Simulation summary

Formula & Symmetry & Case & Theory & Remark & Result \\
\hline
PtPd8Sn2 & - & (001) surface slab, ≈12-Å-thick layer with the outermost Pd substituted by Ni, indices in the ordered crystal's lattice basis & HSE06 & - & net magnetization 0.30 Bohr magnetons per atom \\
YZrCo2 & P4/mmm & (110) face, t_film = 6.8 Å & HSE12s & doubtful & largest atomic spin magnetic moment 1.822 μ_B \\
Ni5SbGe2S8 & P1 & pair in the close arrangement & SevenNet-0 (machine-learned potential) & doubtful: the cells may differ in a second way, such as a distortion that only some of them made, so their differences needn't come from the stated change & defect–defect interaction energy (negative if attractive) -1.038 eV \\
BaHfS3 & R-3c & (10-10) face, t_film = 8.1 Å & PBEsol & - & calculated smallest valence-to-conduction band gap at the same k-point 1.907 eV \\
In2GaP2As & P-3m1 & (10-10) face, t_film = 9.9 Å & AM05 & - & electron work function 3.91 eV \\
Au3Cu2 & I4/mmm & Fe_Cu defect, sublattice concentration 1/10 & r²SCAN & - & density of states within about 0.4 eV of the Fermi energy 0.345 states/eV per atom; degree of spin polarisation around EF -23.37 %; net magnetic moment of the simulation cell (spin only) 3.321 μ_B; largest atomic spin magnetic moment 3.308 μ_B \\
Sn3Ge6Si & Cm & C_Ge defect (site 2 of 6), sublattice concentration 1/18 & r²SCAN & - & energy of substitution 2.45 eV \\
GdPdSb & P63mc & (10-10) face, t_film = 15.8 Å & HSE06 & - & calculated energy gap 0.00 eV \\